C2H5 on Mo(110) with 3.6 preadsorbed PF3 per nm² (1.12 nm² cell) was studied in optB88-vdW//rev-vdW-DF2 (remark: the same calculation in rev-vdW-DF2 missed its lab check on clean surfaces), where its E_f (vs. CH4(g), H2(g)) equals 0.25 eV and its change in adsorbate binding energy from the clean surface (positive = weakened, negative = strengthened) equals -0.24 eV.
Within LAK on r2SCAN geometries, an In atom (bonded to 4 O; 3.35 Å from the defect) at interstitial H (charge -1; as a hydroxyl; nearest metals In at 2.4 Å, Ga at 2.6 Å, In at 2.6 Å, In at 2.7 Å and In at 2.8 Å) in a-In-Ga-O (cation ratio In:Ga = 3:1) (remark: such values missed their lab check, which had only other elements; a learned potential made the glass; it may ionize in a larger cell; metals trap two of the electrons, and in HSE06 such forms are almost never as stable as charge +1) is found to have a C_Q(¹¹⁵In) of 202 MHz.
a single Na atom adsorbed on Ta(110) was studied in r2SCAN+rVV10, where its nearest-neighbor Ta distance at the saddle point of the minimum-barrier hop equals 3.25 Å, its transition-state height above the clean surface's topmost atom, for the lowest-barrier hop equals 2.90 Å, its q_Bader at the saddle point of the easiest hop equals 0.81 e and its absolute Hirshfeld spin moment of the adatom at the saddle point of the easiest hop equals 0.00 μ_B.
the elementary step Al(N(CH3)2)(CH3O)* → Al(CH3O)* + N(CH3)2* on Al-terminated D0_23 ZrAl3(110) was studied in r2SCAN+rVV10//rev-vdW-DF2 (remark: the same calculation in rev-vdW-DF2 missed its lab check), where its activation barrier relative to the adsorbed reactant equals 1.00 eV.
Within r2SCAN+rVV10, a free-standing (001) slab of monoclinic (P21/c) ZrO2 with 6 cation layers (2×1 cell, bare, doped with 2 Ga for Zr and 1 O vacancy per 54 Å² cell, dopants in the outermost cation layer) (remark: not checked against measurements) is found to have a solution energy per Ga, taking up β-Ga2O3 and giving off monoclinic ZrO2 of 0.000 eV per Ga and a Δ(E_vac,near − E_vac,far) on doping (faces near to and far from the dopants) of -0.03 eV.
The reaction O-H* + GaMe3 → O-GaMe2* + CH4 (first ligand exchange) on OH-terminated amorphous InGaZnO4 (6.9 OH nm⁻²) (1.16 nm² cell) was studied in r2SCAN+rVV10 (remark: one patch of a glass that a learned potential made), where its position of the slab's highest filled level on the vacuum scale prior to the reaction step equals -5.86 eV, its lowest unoccupied orbital energy of the unreacted slab on the vacuum scale equals -3.99 eV and its outward dipole moment of the cell at the transition state relative to the unreacted surface equals -0.02 e Å.
the reaction Co(tmeda)Cl2* → Co(CH3N(CH3)CH2CHN(CH3)CH3)Cl2* + H* on Co/Si-terminated CoSi2(110) (tmeda: tetramethylethylenediamine) was studied in rev-vdW-DF2 (remark: this method puts whole depositions too far uphill), where its ΔE_rxn (species adsorbed separately) equals 0.02 eV.
Substitutional Re on the vanadium site (Re_V) in V2N (P-31m, #162) (rich limits set by the pure elements or spontaneous vacancies, ignoring other compounds) was studied in PBEsol on r2SCAN geometries (remark: not checked against measurements), where its heat of solution of bulk rhenium at the V-rich limit equals 1.71 eV and its heat of solution of bulk rhenium at the N-rich limit equals 0.03 eV.
The etch step (*Si)3Si(OH) + H2O(g) + H2O(g) → (*Si)2Si(OH)2 + *SiH + H2O(g) (H2O breaking the Si-Si back bond, with a second H2O as the proton's relay) on Si(111), with one OH on each top Si atom (1.15 nm² cell) was studied in r2SCAN+rVV10, where its r(Si–O) (newly formed bond, product) equals 1.67 Å and its r(Si–H) (newly formed bond, product) equals 1.50 Å.
Within r2SCAN+rVV10, the ligand transfer F* + AlCl(CH3)2 → Cl* + AlF(CH3)2, which hands Cl to a top Hf atom (originally bonded to 6 F) on HfF4(-111) (1.78 nm² cell) (remark: this method missed its lab check on barriers; a higher saddle may lie on the way; a lower path may exist; a more strongly bound state lies off this path) is found to have an effective barrier including desorption, defined as the largest rise from any state to a later state of 1.74 eV.
Within DFT (r2SCAN), substitutional vanadium on the Ta site in Ta2AlC (P63/mmc, #194) is found to have a V site moment, m(V) of 0 μ_B, a defect relaxation volume of -4.1 Å^3 and a nearest V–C separation of 2.07 Å.
Within PBEsol on r2SCAN geometries, a lattice Sb atom given an initial recoil energy in Sb2Te3 (tetradymite structure, bonded to 6 Te, 140-atom cell at 0 K, at r2SCAN+rVV10's lattice, kicked along [-0.49 -0.51 1 -0.26], 24° from pointing at a bonded neighbour, on a line that passes 1.3 Å from the Te atom 2.9 Å ahead, one trajectory after a recoil of 13.1 eV) (remark: not checked against measurements) is found to have a highest potential energy of any trajectory frame, referenced to the ideal crystal of 9.20 eV.